Calculated properties

[MS1] LaRuC2 [Amm2] (remark: doubtful: it includes the strain energy of another functional's geometry): formation energy = -0.12 eV/atom
[rVV10] C5H8BrIN2OSe [P-1]: formation energy = -0.31 eV/atom
[rev-vdW-DF2] V2Ti2S5Se3 [Pm]: formation energy = -1.11 eV/atom
[optPBE-vdW] Sc4RuPd2Zn [R-3m]: formation energy = -0.73 eV/atom
[HSE06] Zn2Ta3O8 [C2/m] (remark: doubtful: it includes the strain energy of another functional's geometry): formation energy = -2.22 eV/atom
[TPSS] Cs3KAg2P2 [Pm]: formation energy = -0.29 eV/atom
[r2SCAN] Sr2AuO2I [R-3m]: formation energy = -2.15 eV/atom
[PET-OMat-S (machine-learned potential)] Co2AuCuSn4 [P-3m1]: formation energy = -0.09 eV/atom
[r2SCAN] Hf4B3C [Pm-3m]: formation energy = -0.62 eV/atom
[RPA@r2SCAN] Ir2NbGe2 [I4/mmm]: formation energy = -0.12 eV/atom
[WC] Ti3W [Immm] (remark: doubtful: it includes the strain energy of another functional's geometry): formation energy = 0.01 eV/atom
[mBEEF] Ag2Cu7 [P-31m] (remark: doubtful: it includes the strain energy of another functional's geometry): formation energy = 0.09 eV/atom
[AM05] ZrMoSn2S8 [C2/m] (remark: doubtful: it includes the strain energy of another functional's geometry): formation energy = -0.68 eV/atom
[PBEsol] HgAl4P4Te [R3m]: formation energy = -0.41 eV/atom
[SCAN] BaSrCaFeO6 [F-43m] (remark: doubtful: it includes the strain energy of another functional's geometry): formation energy = -2.45 eV/atom
[HSE06] Hf5Pt4Au [P4/mmm]: formation energy = -0.93 eV/atom
[PBEsol] Zr3Ti5Si8 [Pm]: formation energy = -0.89 eV/atom
[SevenNet-l3i5 (machine-learned potential)] SrRuO3 [P63/mmc]: formation energy = -1.75 eV/atom
[PET-OMat-S (machine-learned potential)] Lu3TlC [Pm-3m]: formation energy = -0.55 eV/atom
[vdW-DF] C14H14PtO16 [P-1]: formation energy = -0.76 eV/atom
[HSE06] Cd2Al3GaSe8 [C2]: formation energy = -0.91 eV/atom
[PET-MAD-S 1.6 (machine-learned potential)] TiMoAuAl5 [Pmm2]: formation energy = -0.39 eV/atom
[MACE-MPA-0 (machine-learned potential)] Lu3In5 [Cmmm]: formation energy = -0.37 eV/atom
[LDA] CrCo7 [P-6m2] (remark: doubtful): formation energy = -0.01 eV/atom
[PBEsol] La2InTe [R-3m]: formation energy = -0.95 eV/atom
[r2SCAN] Sr4BaS5 [I4/mmm]: formation energy = -2.44 eV/atom
[mBEEF] MoTlOCl4 [C2] (remark: doubtful: it includes the strain energy of another functional's geometry): formation energy = -1.34 eV/atom
[r2SCAN+rVV10] Pt2CoAl2 [I4/mmm]: formation energy = -0.59 eV/atom
[r2SCAN] BaNi2Sb2 [I4/mmm]: formation energy = -0.59 eV/atom
[rev-vdW-DF2] MgSnSSe [P63mc]: formation energy = -0.85 eV/atom
[PBEsol] PdAg2Sn4 [R-3m]: formation energy = -0.15 eV/atom
[SevenNet-l3i5 (machine-learned potential)] MoWCoNi2Si4 [C2], C2 order with 0% unlike pairs: formation energy = -0.18 eV/atom